First-principles data

According to vdW-DF-cx, TiCoAgAl (I-4m2, No. 119) has a lowest zone-center optical phonon frequency (negative if imaginary) of 86.77 1/cm.

According to MACE-MPA-0 (machine-learned potential), NaLaTi<sub>2</sub>O<sub>6</sub> (P4/mmm, No. 123) has a lowest zone-center optical phonon frequency (negative if imaginary) of -40.22 1/cm.

According to DFT (PBEsol), ScPt2Pb (Cmcm) has a lowest zone-center optical phonon frequency (negative if imaginary) of 52.01 1/cm.

At the DFT (PBEsol) level, Zn<sub>3</sub>STe<sub>2</sub> (P3m1, No. 156) shows a lowest zone-center optical phonon frequency (negative if imaginary) of 18.95 1/cm.

According to DFT (PBEsol), In4NP2As (Pm) has a lowest zone-center optical phonon frequency (negative if imaginary) of 41.27 1/cm.

At the PET-OMat-S+D3(BJ) (machine-learned potential) level, ZrPt<sub>2</sub>S<sub>2</sub>Se<sub>4</sub> (Cm, No. 8) shows a lowest zone-center optical phonon frequency (negative if imaginary) of 44.76 1/cm.

According to DFT (PBEsol), ScGaO<sub>3</sub> (P6<sub>3</sub>/mmc, No. 194) has a lowest zone-center optical phonon frequency (negative if imaginary) of 71.36 1/cm, an orientationally averaged electronic relative permittivity ε<sub>r</sub>,∞ of 4.816, a directionally averaged long-wavelength refractive index of 2.195 and a n<sub>e</sub> − n<sub>o</sub> of -0.076.

According to PET-OMat-S (machine-learned potential), Mg<sub>2</sub>PtPd<sub>3</sub> (Cmmm, No. 65) has a lowest zone-center optical phonon frequency (negative if imaginary) of 95.10 1/cm.

At the PET-OMAD-S (machine-learned potential) level, InAlSb2 (R3m) (+1% biaxial strain in the (0001) plane) shows a lowest zone-center optical phonon frequency (negative if imaginary) of 45.08 1/cm.

At the PET-OMAD-S (machine-learned potential) level, In7P5As2 (I-4m2) shows a lowest zone-center optical phonon frequency (negative if imaginary) of 38.86 1/cm.

At the MACE-MPA-0 (machine-learned potential) level, Cd<sub>3</sub>AsCl<sub>2</sub>Br (Pm, No. 6) shows a lowest zone-center optical phonon frequency (negative if imaginary) of 25.21 1/cm.

At the DFT (PBEsol) level, TiMnIrSn (F-43m, No. 216) shows a lowest zone-center optical phonon frequency (negative if imaginary) of 194.2 1/cm.

At the PET-OMat-S (machine-learned potential) level, CoPtAs (F-43m, No. 216) shows a lowest zone-center optical phonon frequency (negative if imaginary) of 174.8 1/cm.

According to hybrid DFT (HSE06), CaAuP (I-4m2) has a lowest zone-center optical phonon frequency (negative if imaginary) of 53.33 1/cm.

According to Stillinger-Weber (force field), Cd<sub>3</sub>ZnSeTe<sub>3</sub> (P3m1, No. 156) has a lowest zone-center optical phonon frequency (negative if imaginary) of 38.13 1/cm.

According to MACE-MPA-0 (machine-learned potential), Ge<sub>6</sub>SnSSe<sub>6</sub> (R3m, No. 160) has a lowest zone-center optical phonon frequency (negative if imaginary) of 23.78 1/cm.